{"formula": "FeB4", "sg": "Pnnm", "case": "-1.5% biaxial strain in the (010) plane", "xc": "DFT-PBEsol", "maximum distance from B to its first-shell neighbors [Å]": 2.094, "ε⊥ (normal to the (010) plane) [%]": 0.681}
{"formula": "B27 iron monoboride", "case": "biaxial ε∥ = -1%, (001) plane", "xc": "DFT-PBE", "maximum distance from B to its first-shell neighbors [Å]": 1.784, "ε⊥ (normal to the (001) plane) [%]": 0.818}
{"formula": "Ba3B2N4 (barium nitridoborate)", "sg": "P2_12_12_1, orthorhombic", "xc": "DFT-PBEsol", "maximum distance from B to its first-shell neighbors [Å]": 1.355}
{"formula": "CrWB8", "sg": "C2/m, monoclinic", "case": "biaxial ε∥ = +2.4%, (001) plane", "xc": "DFT-PBE", "maximum distance from B to its first-shell neighbors [Å]": 2.337, "ε⊥ (normal to the (001) plane) [%]": -0.969}
{"formula": "AlB7N8", "sg": "Imm2", "case": "at 3 GPa", "xc": "PBE+D3(BJ)", "maximum distance from B to its first-shell neighbors [Å]": 1.509, "volume change [%]": -6.971}
{"formula": "CoFeB2", "sg": "P2_1/m, monoclinic", "case": "biaxial ε∥ = +0.8%, (001) plane", "xc": "DFT-PBE", "maximum distance from B to its first-shell neighbors [Å]": 1.829, "ε⊥ (normal to the (001) plane) [%]": -0.903}
{"formula": "Ga2BP3", "sg": "Imm2, orthorhombic", "case": "P = 5 GPa", "xc": "DFT-r2SCAN", "maximum distance from B to its first-shell neighbors [Å]": 2.069, "volume change [%]": -4.231}
{"formula": "NiFe2B3", "sg": "Cmcm, orthorhombic", "case": "biaxial ε∥ = -1.5%, (001) plane", "xc": "DFT-PBE", "maximum distance from B to its first-shell neighbors [Å]": 2.172, "ε⊥ (normal to the (001) plane) [%]": 1.583}
{"formula": "CoB (cobalt monoboride)", "sg": "Cmcm, orthorhombic", "case": "uniaxially strained by -1.2% along [100]", "xc": "DFT-PBE", "maximum distance from B to its first-shell neighbors [Å]": 2.133, "average transverse strain [%]": 0.390}
{"formula": "AlB3N4", "sg": "Pmm2, orthorhombic", "case": "P = 1 GPa", "xc": "PBE+D3(BJ)", "maximum distance from B to its first-shell neighbors [Å]": 1.577, "volume change [%]": -3.106}
{"formula": "ZnB2CSi", "sg": "Pmn2_1, orthorhombic", "case": "P = 1.5 GPa", "xc": "DFT-PBEsol", "maximum distance from B to its first-shell neighbors [Å]": 2.164, "volume change [%]": -2.713}
{"formula": "Al3B5N8", "sg": "Pmm2, orthorhombic", "case": "P = 0.5 GPa", "xc": "rev-vdW-DF2", "maximum distance from B to its first-shell neighbors [Å]": 1.609, "volume change [%]": -1.374}
{"formula": "Y3ReB7", "sg": "Cmcm", "case": "-1.6% biaxial strain in the (001) plane", "xc": "DFT-PBEsol", "maximum distance from B to its first-shell neighbors [Å]": 1.956, "ε⊥ (normal to the (001) plane) [%]": 0.790}
{"formula": "GaAlB2N4", "sg": "Cm", "case": "-1.5% uniaxial strain along [001]", "xc": "DFT-PBEsol", "maximum distance from B to its first-shell neighbors [Å]": 1.709, "average transverse strain [%]": 0.351}
{"formula": "InB7P8", "sg": "Pmm2, orthorhombic", "case": "P = 1.5 GPa", "xc": "r2SCAN+D3(BJ)", "maximum distance from B to its first-shell neighbors [Å]": 1.941, "volume change [%]": -4.542}
{"formula": "CoNi3B2", "sg": "C2", "case": "-3.6% biaxial strain in the (100) plane", "xc": "DFT-PBE", "maximum distance from B to its first-shell neighbors [Å]": 2.186, "ε⊥ (normal to the (100) plane) [%]": 4.160}
{"formula": "FeNiB", "sg": "Ima2", "case": "at 4 GPa", "xc": "DFT-PBEsol", "maximum distance from B to its first-shell neighbors [Å]": 2.138, "volume change [%]": -1.495}
{"formula": "BC2N", "sg": "P222_1, orthorhombic", "xc": "DFT-PBEsol", "maximum distance from B to its first-shell neighbors [Å]": 1.582}
{"formula": "AlBN2", "sg": "Pm, monoclinic", "case": "biaxial ε∥ = -1.2%, (001) plane", "xc": "rev-vdW-DF2", "maximum distance from B to its first-shell neighbors [Å]": 1.375, "ε⊥ (normal to the (001) plane) [%]": 0.556}
{"formula": "ScBP2", "sg": "Amm2", "case": "at 8 GPa", "xc": "DFT-PBEsol", "maximum distance from B to its first-shell neighbors [Å]": 1.960, "volume change [%]": -8.710}
{"formula": "Fe4CdB4Pb", "sg": "Cmmm, orthorhombic", "case": "P = 16 GPa", "xc": "DFT-PBE", "maximum distance from B to its first-shell neighbors [Å]": 1.762, "volume change [%]": -9.380}
{"formula": "FeCrB8", "sg": "P2/m, monoclinic", "case": "biaxial ε∥ = +2.4%, (001) plane", "xc": "DFT-PBEsol", "maximum distance from B to its first-shell neighbors [Å]": 2.280, "ε⊥ (normal to the (001) plane) [%]": -0.514}
{"formula": "Ga2InBN4", "sg": "Cm, monoclinic", "case": "P = 20 GPa", "xc": "DFT-PBEsol", "maximum distance from B to its first-shell neighbors [Å]": 1.723, "volume change [%]": -8.681}
{"formula": "CoFeB", "sg": "Ima2, orthorhombic", "case": "biaxial ε∥ = +3%, (001) plane", "xc": "DFT-PBEsol", "maximum distance from B to its first-shell neighbors [Å]": 2.174, "ε⊥ (normal to the (001) plane) [%]": -2.345}